DFT results

Formula & System & Functional & Remark & ¹⁷O C_Q [MHz] & Asymmetry parameter of the nuclear quadrupole interaction \\
\hline
amorphous oxide of In and Zn in the atomic ratio 2:1 & O atom (bonded to 3 In and 1 Zn at 2.13 to 2.32 Å), non-defective cell, melt-quench realization 5 & r²SCAN & such values missed their lab check; a learned potential made the glass & 4.48 & 0.56 \\